We ran r²SCAN+rVV10 on amorphous Hf<sub>21.1</sub>La<sub>14.7</sub>O<sub>64.2</sub> (remark: a learned potential made the glass; this method failed its lab check; its conductivities tend to be low) and found that its Allen–Feldman thermal conductivity κ<sub>AF</sub> at T = 600 K is 0.881 W/mK.
When amorphous Hf<sub>21.5</sub>Ta<sub>10.1</sub>O<sub>68.4</sub> is calculated with r²SCAN+rVV10 (remark: a learned potential made the glass; this method failed its lab check; its conductivities tend to be low), the Allen–Feldman thermal conductivity κ<sub>AF</sub> at T = 100 K is 0.392 W/mK, the Allen–Feldman thermal conductivity κ<sub>AF</sub> at T = 150 K is 0.540 W/mK, the Allen–Feldman thermal conductivity κ<sub>AF</sub> at T = 200 K is 0.655 W/mK, the Allen–Feldman thermal conductivity κ<sub>AF</sub> at T = 250 K is 0.741 W/mK, the Allen–Feldman thermal conductivity κ<sub>AF</sub> at T = 400 K is 0.885 W/mK and the Allen–Feldman thermal conductivity κ<sub>AF</sub> at T = 500 K is 0.931 W/mK.
We ran r²SCAN+rVV10 on amorphous Zr<sub>19.1</sub>Nb<sub>12.2</sub>O<sub>68.7</sub> (remark: a learned potential made the glass; this method failed its lab check; its conductivities tend to be low) and found that its Allen–Feldman thermal conductivity κ<sub>AF</sub> at T = 600 K is 1.14 W/mK.
We ran r²SCAN+rVV10 on amorphous Ge30In29Sn29Zn12 oxide (remark: a learned potential made the glass; this method failed its lab check; its conductivities tend to be low) and found that its Allen–Feldman thermal conductivity κ<sub>AF</sub> at T = 600 K is 0.800 W/mK.
When amorphous In57Ga33Al10 oxide is calculated with r²SCAN+rVV10 (remark: a learned potential made the glass; this method failed its lab check; its conductivities tend to be low), the Allen–Feldman thermal conductivity κ<sub>AF</sub> at T = 100 K is 0.435 W/mK, the Allen–Feldman thermal conductivity κ<sub>AF</sub> at T = 150 K is 0.574 W/mK, the Allen–Feldman thermal conductivity κ<sub>AF</sub> at T = 200 K is 0.670 W/mK, the Allen–Feldman thermal conductivity κ<sub>AF</sub> at T = 250 K is 0.736 W/mK, the Allen–Feldman thermal conductivity κ<sub>AF</sub> at T = 400 K is 0.840 W/mK and the Allen–Feldman thermal conductivity κ<sub>AF</sub> at T = 500 K is 0.872 W/mK.
When amorphous Si–Ba–La–O–N (23.7 at.% Si, 10.1 at.% Ba, 5.1 at.% La, 53.2 at.% O and 7.9 at.% N) is calculated with r²SCAN+rVV10 (remark: a learned potential made the glass; this method failed its lab check; its conductivities tend to be low), the Allen–Feldman thermal conductivity κ<sub>AF</sub> at T = 100 K is 0.312 W/mK, the Allen–Feldman thermal conductivity κ<sub>AF</sub> at T = 150 K is 0.406 W/mK, the Allen–Feldman thermal conductivity κ<sub>AF</sub> at T = 200 K is 0.472 W/mK, the Allen–Feldman thermal conductivity κ<sub>AF</sub> at T = 250 K is 0.521 W/mK, the Allen–Feldman thermal conductivity κ<sub>AF</sub> at T = 400 K is 0.608 W/mK and the Allen–Feldman thermal conductivity κ<sub>AF</sub> at T = 500 K is 0.639 W/mK.
We ran r²SCAN+rVV10 on amorphous Si39La31Zr30 oxide (remark: a learned potential made the glass; this method failed its lab check; its conductivities tend to be low) and found that its Allen–Feldman thermal conductivity κ<sub>AF</sub> at T = 100 K is 0.366 W/mK, its Allen–Feldman thermal conductivity κ<sub>AF</sub> at T = 150 K is 0.490 W/mK, its Allen–Feldman thermal conductivity κ<sub>AF</sub> at T = 200 K is 0.576 W/mK, its Allen–Feldman thermal conductivity κ<sub>AF</sub> at T = 250 K is 0.637 W/mK, its Allen–Feldman thermal conductivity κ<sub>AF</sub> at T = 400 K is 0.738 W/mK and its Allen–Feldman thermal conductivity κ<sub>AF</sub> at T = 500 K is 0.771 W/mK.
When amorphous GeSbSe (atomic ratio Ge:Sb:Se = 21:25:54) is calculated with r²SCAN+rVV10 (remark: a learned potential made the glass; this method failed its lab check; its conductivities tend to be low), the Allen–Feldman thermal conductivity κ<sub>AF</sub> at T = 100 K is 0.144 W/mK, the Allen–Feldman thermal conductivity κ<sub>AF</sub> at T = 150 K is 0.153 W/mK, the Allen–Feldman thermal conductivity κ<sub>AF</sub> at T = 200 K is 0.157 W/mK, the Allen–Feldman thermal conductivity κ<sub>AF</sub> at T = 250 K is 0.159 W/mK, the Allen–Feldman thermal conductivity κ<sub>AF</sub> at T = 400 K is 0.161 W/mK and the Allen–Feldman thermal conductivity κ<sub>AF</sub> at T = 500 K is 0.161 W/mK.
When amorphous Si77Mg23 oxynitride with 68% N is calculated with r²SCAN+rVV10 (remark: a learned potential made the glass; this method failed its lab check; its conductivities tend to be low), the Allen–Feldman thermal conductivity κ<sub>AF</sub> at T = 600 K is 1.54 W/mK.
We ran r²SCAN+rVV10 on amorphous SiNOH (atomic ratio Si:N:O:H = 62:7:7:24, 2.115 g/cm3) (remark: a learned potential made the glass; the alloy has partly unmixed; this method failed its lab check; its conductivities tend to be low) and found that its Allen–Feldman thermal conductivity κ<sub>AF</sub> at T = 600 K is 0.606 W/mK.
When amorphous Sn41Al26In18Zn15 oxide is calculated with r²SCAN+rVV10 (remark: a learned potential made the glass; this method failed its lab check; its conductivities tend to be low), the Allen–Feldman thermal conductivity κ<sub>AF</sub> at T = 600 K is 0.916 W/mK.
We ran r²SCAN+rVV10 on amorphous SiC:H (59 at.% Si, 30 at.% C and 11 at.% H, 2.535 g/cm3) (remark: a learned potential made the glass; this method failed its lab check; its conductivities tend to be low) and found that its Allen–Feldman thermal conductivity κ<sub>AF</sub> at T = 600 K is 0.948 W/mK.
We ran r²SCAN+rVV10 on amorphous Al<sub>25.9</sub>Si<sub>6.6</sub>La<sub>6.2</sub>O<sub>61.3</sub> (remark: a learned potential made the glass; this method failed its lab check; its conductivities tend to be low) and found that its Allen–Feldman thermal conductivity κ<sub>AF</sub> at T = 600 K is 1.22 W/mK.
We ran r²SCAN+rVV10 on amorphous Si94Ge6 oxide (remark: a learned potential made the glass; the cells have voids; this method failed its lab check; its conductivities tend to be low) and found that its Allen–Feldman thermal conductivity κ<sub>AF</sub> at T = 100 K is 0.460 W/mK, its Allen–Feldman thermal conductivity κ<sub>AF</sub> at T = 150 K is 0.632 W/mK, its Allen–Feldman thermal conductivity κ<sub>AF</sub> at T = 200 K is 0.749 W/mK, its Allen–Feldman thermal conductivity κ<sub>AF</sub> at T = 250 K is 0.834 W/mK, its Allen–Feldman thermal conductivity κ<sub>AF</sub> at T = 400 K is 0.986 W/mK and its Allen–Feldman thermal conductivity κ<sub>AF</sub> at T = 500 K is 1.04 W/mK.
When amorphous GeTeSe (atomic ratio Ge:Te:Se = 30:38:32) is calculated with r²SCAN+rVV10 (remark: a learned potential made the glass; this method failed its lab check; its conductivities tend to be low), the Allen–Feldman thermal conductivity κ<sub>AF</sub> at T = 600 K is 0.133 W/mK.
When amorphous Sn<sub>22.2</sub>Zn<sub>10.5</sub>Mg<sub>6.2</sub>O<sub>61.1</sub> is calculated with r²SCAN+rVV10 (remark: a learned potential made the glass; this method failed its lab check; its conductivities tend to be low), the Allen–Feldman thermal conductivity κ<sub>AF</sub> at T = 600 K is 0.927 W/mK.